Simulation summary

compound & case & functional & remark & result \\
\hline
the reaction MoCpN* → MoN* + (Cp)* on Mo/N-terminated β-Mo2N(001) & - & optB88-vdW//rev-vdW-DF2 & this method puts whole depositions too far uphill & reaction energy with each species adsorbed separately 0.65 eV \\
the reaction CH3Cl* → CH3* + Cl* on Ni/Si-terminated NiSi(111) & - & rev-vdW-DF2 & not checked against measurements & reaction energy with each species adsorbed separately -2.48 eV \\
Si(111) covered by 1 ML H (one per top Si atom) & etch step (*Si)3SiCl + HCl(g) → (*Si)2SiCl2 + *SiH (HCl breaking the Si-Si back bond), lateral cell area of 1.15 nm² & ωB97M-V//r2SCAN+rVV10 & not checked against measurements; other bonds change too & reaction energy relative to the separated reactants 0.14 eV \\
SiHCl3* dissociation to SiHCl2* + Cl* at the (111) surface of nickel & - & r2SCAN+rVV10//rev-vdW-DF2 & not checked against measurements & reaction energy with each species adsorbed separately -1.86 eV \\
(101) surface of α-cristobalite SiO2 at a coverage of 4.9 OCH3 nm⁻² & reaction SiMe3(NMe2) → SiMe3* + NMe2* (opening one of the surface's Si-O bonds; SiMe3(NMe2) = (dimethylamino)trimethylsilane), lateral cell area: 1.63 nm² & HSE06-D3(BJ)//r2SCAN+rVV10 & not checked against measurements & ΔE_rxn (separated reactants → adsorbed products, surface annealed) 2.06 eV \\
surface reaction CuI* + B* = Cu* + BI* on the (111) facet of Cu & - & rev-vdW-DF2 & this method puts whole depositions too far uphill & reaction energy with each species adsorbed separately -0.27 eV \\
amorphous WO3 with 4.1 OH per nm² (a model of tungsten's native oxide) & reaction O-H* + MoO2Cl2 → O-MoO2Cl* + HCl at a full inhibitor layer of ethanol (bound by EtOH + OH* → C2H5O* + H2O; 3.4 per nm²), less one molecule per cell,, 1.46 nm² cell & r2SCAN+rVV10 & not checked against measurements; one patch of a glass that a learned potential made & reaction energy to the adsorbed products, relative to the separated reactants -0.44 eV; reaction energy from the separated reactants to the separated products -0.01 eV \\
clean TiN(100) & etch step HCl(g) → Cl (on 1 Ti) + H (on 1 N) (HCl splitting its H-Cl bond, starting over Ti and N), lateral cell area of 1.16 nm² & rev-vdW-DF2//r2SCAN+rVV10 & not checked against measurements & reaction energy relative to the separated reactants -1.20 eV \\
pristine W(110) surface & reaction AlMe2* → AlMe* + Me* (further dissociation; following AlMe3 → AlMe2* + Me*; the grafted Al is bonded to four W of the surface), 1.13 nm² slab cell & r2SCAN+rVV10 & not checked against measurements & energy of reaction -0.41 eV; ΔEr (product at best site found) -0.87 eV \\
the reaction ZnF2* → ZnF* + F* on Rh(111) & - & optB88-vdW//rev-vdW-DF2 & this method puts whole depositions too far uphill & reaction energy with each species adsorbed separately -0.02 eV \\
a-MoO3 surface (4.1 OH nm⁻²) representing the native oxide of molybdenum & reaction HfCp2Cl2 → Hf(C5H5)2Cl* + Cl* (HfCp2Cl2 = dichlorobis(cyclopentadienyl)hafnium), lateral cell area: 1.46 nm² & HSE06-D3(BJ)//r2SCAN+rVV10 & not checked against measurements; one patch of a glass that a learned potential made & reaction energy to the adsorbed products, relative to the separated reactants -1.42 eV \\
pristine Ru(0001) & reaction Ru(chd)(CO)3 → Ru(chd)(CO)2* + CO* (Ru(chd)(CO)3 = tricarbonyl(1,3-cyclohexadiene)ruthenium) at a full inhibitor layer of butanethiol (bound by BuSH → C4H9S* + ½ H2; 5.7 per nm²), less one molecule per cell,, lateral cell area: 1.57 nm² & r2SCAN+rVV10 & not checked against measurements; other bonds change too; the inhibitors move aside, over an unknown barrier & reaction energy to the adsorbed products, relative to the separated reactants -1.44 eV \\
clean Si(001)-2x1 with its in-plane lattice constant changed by −3.0% & reaction Sn (adatom) + Si (top layer) → Sn (top layer) + Si (adatom) (an adatom's exchange into the top layer), 2.22 nm² slab cell & RPBE//r2SCAN+rVV10 & not checked against measurements & energy of reaction 0.66 eV; ΔEr (product at best site found) 0.32 eV \\
SiH2Br2* dissociation to SiHBr2* + H* at the (111) surface of molybdenum & - & optB88-vdW//rev-vdW-DF2 & not checked against measurements & reaction energy with each species adsorbed separately -2.18 eV \\
SiHI2* → SiI2* + H* on the Si-terminated NbSi2(10-12) surface & - & RPBE//rev-vdW-DF2 & not checked against measurements; the surface itself rearranges & reaction energy with each species adsorbed separately -0.30 eV \\
the reaction Ti(N(CH3)2)2Cl2* + SiH3* → Ti(N(CH3)2)2Cl* + SiH3Cl* on Si-terminated C54-TiSi2(111) & - & r2SCAN+rVV10//rev-vdW-DF2 & this method puts whole depositions too far uphill; a pose with a barely broken bond is lower & reaction energy with each species adsorbed separately 0.96 eV \\
H transfer from adsorbed CH2NH to the Mo/Si-terminated tetragonal MoSi2(110) surface to give CH2N* and H* & - & r2SCAN+rVV10//rev-vdW-DF2 & not checked against measurements & reaction energy with each species adsorbed separately 0.10 eV \\
SiClN(CH3)2* → SiN(CH3)2* + Cl* on Ru/Si-terminated RuSi(110) with the CsCl structure & - & optB88-vdW//rev-vdW-DF2 & not checked against measurements & reaction energy with each species adsorbed separately 0.66 eV \\
borophosphosilicate glass (BPSG) with 3 B and 2 P atoms per 14 Si atoms (Si28B6P4O75 cell) & reaction Si-O + H2O → Si-OH + H-O of one molecule with one Si-O bond, for cleavage of one 1.65 Å bond chosen for its low final-state energy, with attack on Si bound to 4 O and the leaving-group O joining 1 P and 1 Si at 137° & r2SCAN+rVV10 & this method missed its lab check on reaction energies; the glass is a bond-switching model & reaction energy relative to the gas-phase molecule and the pristine glass (negative = exothermic) -0.70 eV \\
clean amorphous Al2O3 & reaction MoCl5 → MoCl4* + Cl*, lateral cell area: 1.11 nm² & r2SCAN+rVV10 & not checked against measurements; one patch of a glass that a learned potential made & reaction energy to the adsorbed products, relative to the separated reactants -3.22 eV \\
otherwise H-covered GaN(0001), with one Si atom in the nearest like top site that isn't bonded to the site & reaction CH3* + H* → CH4(g) (recombinative desorption) at two neighbouring top atoms (Ga-CH3 and Ga-H), H on three top atoms in four, 1.05 nm² cell & RPBE//r2SCAN+rVV10 & not checked against measurements; its electronic state is in doubt & reaction energy to the separated products 1.27 eV \\
the reaction MoO(OH)* → MoO* + OH* on Si-terminated Mo5Si3(110) & - & rev-vdW-DF2 & this method puts whole depositions too far uphill & reaction energy with each species adsorbed separately 0.21 eV \\
SiCl_ads + H_ads → HCl_ads + Si_ads on nickel-terminated δ-Ni2Si(100) (lattice constants b < a < c) & - & rev-vdW-DF2 & not checked against measurements; the surface itself rearranges & reaction energy with each species adsorbed separately 0.86 eV \\
CH3CH(CH2)CH3 detachment step on Al–Ni-terminated NiAl(110) (AlCp(CH3CH(CH2)CH3)2* → AlCp(CH3CH(CH2)CH3)* + CH3CH(CH2)CH3*) & - & optB88-vdW//rev-vdW-DF2 & this method puts whole depositions too far uphill & reaction energy with each species adsorbed separately -0.14 eV \\